Calculated properties

Task: estimate the HISS result for a two-Si-coordinated N dangling bond with extra H near the interface of Si<sub>3</sub>N<sub>4</sub> and the polar faces of Al<sub>0.25</sub>Ga<sub>0.75</sub>N (amorphous Si<sub>3</sub>N<sub>4</sub> on Al<sub>0.25</sub>Ga<sub>0.75</sub>N(0001) (metal polarity), interface 1, 5.4 Å into the Si<sub>3</sub>N<sub>4</sub>) (remark: one site in one model; a lower structure may be missing; not checked against measurements).
Answer: reaction energy ΔE of passivation by atom exchange with H<sub>2</sub> molecules, for a Fermi level in the middle of the Al<sub>0.25</sub>Ga<sub>0.75</sub>N band gap (ΔE < 0 if exothermic) -2.63 eV

Task: estimate the HSE06 result for a Si vacancy with added 4 H near the interface of HfSiO4 on Si(001) (3.1 Å into the Si from interface 1, the upper (001) face of Si against HfSiO4) (remark: one site in one model; includes a wider rearrangement of the stack; the defect moves or rebonds away from this site; not checked against measurements).
Answer: ΔE<sub>rxn</sub> for passivation (ref. molecular H<sub>2</sub>, E<sub>F</sub> at Si midgap, neg. = exothermic) -1.46 eV

Q: What does HISS give for an N dangling bond (backed by three Ga) with added H near the interface of Si3N4 on GaN(1-100) (1.1 Å into the GaN from interface 2) (remark: one site in one model; a lower structure may be missing; not checked against measurements)?
A: The reaction energy ΔE of passivation by atom exchange with H<sub>2</sub> molecules, for a Fermi level in the middle of the GaN band gap (ΔE < 0 if exothermic) is -2.48 eV.

Q: What does HISS give for a C vacancy with added 3 H near the interface of nitrided SiO2 on the polar faces of 4H-SiC (3.8 Å into 4H-SiC from interface 1, Si face (0001) of 4H-SiC against nitrided SiO<sub>2</sub>) (remark: one site in one model; not checked against measurements)?
A: The energy of the passivation reaction with atoms taken from or returned to H<sub>2</sub> molecules, for a Fermi level in the middle of the 4H-SiC band gap (negative when exothermic) is -0.88 eV.

Q: What does HSE06 give for near-interface C_O plus H in an a-SiO<sub>2</sub>/a-InGaZnO<sub>4</sub> stack (z = 1.2 Å into amorphous SiO<sub>2</sub>, with z = 0 at interface 1) (remark: one site in one model; includes a wider rearrangement of the stack; an unsure charge correction; the passivant doesn't stay bonded at the defect; not checked against measurements)?
A: The passivation reaction energy referenced to H<sub>2</sub> molecules, with the Fermi level at mid-gap of amorphous InGaZnO<sub>4</sub> (negative = exothermic) is -1.34 eV.

Task: estimate the HISS result for a Si dangling bond (backed by two Si and one Ge, a centre of the Pb family) with added H near the interface of SiO2 on Si0.5Ge0.5(001) strained to Si (0.9 Å into the Si0.5Ge0.5 from interface 1) (remark: one site in one model; a lower structure may be missing; the same calculation in HSE06 missed its lab check).
Answer: reaction energy ΔE of passivation by atom exchange with H<sub>2</sub> molecules, for a Fermi level in the middle of the Si<sub>0.5</sub>Ge<sub>0.5</sub> band gap (ΔE < 0 if exothermic) -1.23 eV

Q: What does r2SCAN give for P on Si's site with added H near the interface of SiO2 on Si(001) (model 3) (0.3 Å into the Si from interface 1) (remark: one site in one model; the passivant doesn't stay bonded at the defect; not checked against measurements)?
A: The ΔE<sub>rxn</sub> for passivation (ref. molecular H<sub>2</sub>, E<sub>F</sub> at Si midgap, neg. = exothermic) is -1.20 eV.